Simulation summary

Crystal & Symmetry & Case & experiment & Method & Remark & Result \\
\hline
TaSiC₂ & P3m1 & +1.2% biaxial strain in the (0001) plane & - & AM05 & - & calculated band gap 0.0 eV \\
SnO & Pmn21 & - & SnO (cubic or tetragonal): density = 6.446 g/cm³ & PBE+D3(BJ) & - & lattice constant a 3.351 Å; lattice constant b 5.724 Å; lattice constant c 3.867 Å; density 6.032 g/cm³; mean distance to the nearest neighbour 2.153 Å; shortest distance from Sn to its first shell of neighbours 2.153 Å \\
Zn₈S₇Se & P3m1 & +3% uniaxial strain along [0001] & - & Stillinger-Weber (force field) & - & volume 20 Å³ per atom \\
ScMn₄Ni₅Sn₅ & R3m & - & - & DFT-PBE & - & lattice constant a 4.200 Å; lattice constant c 51.42 Å \\
MgZn₃O₄ & P3m1 & +2% uniaxial strain along [0001] & - & GLLB-SC & - & hole mass (harmonic mean over directions) 0.882 m_e \\
gallium(II) selenide (GaSe) & - & two-dimensional (2D) nanosheet, -2% biaxial strain in its plane & - & revPBE & - & ionization potential 5.8 eV \\
SrCo₂O₃ & Cmmm & no spin & - & DFT-PBEsol & doubtful: it includes the strain energy of another functional's geometry & energy relative to the ferromagnetic start 77.84 meV per Co atom \\
ScIn₃O₆ & R3 & +1.6% biaxial strain in the (0001) plane & - & LAK & doubtful & hole mass (harmonic mean over directions) 2.485 m_e \\